Simulation summary

Calculations on CuMg2F6 in Cmce with DFT-r2SCAN yield a crystallographic density Dx of 3.92 g/cc. Calculations on Li6CuCl8 in I4/mmm with DFT-r2SCAN yield a crystallographic density Dx of 2.43 g/cc.